Crystal & System & Functional & C 2p share of the orbital emptied by vertical ionization [%] & Si 3p share of the orbital emptied by vertical ionization [%] & H 1s share of the orbital emptied by vertical ionization [%] & Root-mean-square radius of the orbital emptied by vertical ionization [Å] \\
\hline
gaseous SiMe3(iBu) & name: isobutyltrimethylsilane & ωB97M-V//ωB97X-D3(BJ) & 71 & 14 & 11 & 2.1 \\
gaseous SiH2(C2H4) & name: (ethylene)dihydridosilicon & ωB97M-V//ωB97X-D3(BJ) & 56 & 33 & 6 & 1.6 \\